{"formula": "thermal atomic layer deposition of W on W(110) using WH2Cp2 followed by NH₃", "case": "doses: 10 Pa for 2 s then 100 Pa for 10 s, with 5 s purges", "xc": "a mean-field microkinetic model on rev-vdW-DF2 (worse than guessing on published processes)", "remark": "this model missed its lab check; the precursor already loosens a ligand as it lands; the model has no sink for the precursor's carbon, so any that stays limits growth; saturation is unsure, as dense layers rebuild the surface; no growth of W, with solid C favoured; that may be false, as this functional puts deposition too far uphill", "net per-cycle W growth at 100 °C [atoms/nm²]": 0.00, "net per-cycle W growth at 200 °C [atoms/nm²]": 0.00, "net per-cycle W growth at 300 °C [atoms/nm²]": 0.00, "net per-cycle W growth at 400 °C [atoms/nm²]": 0.00}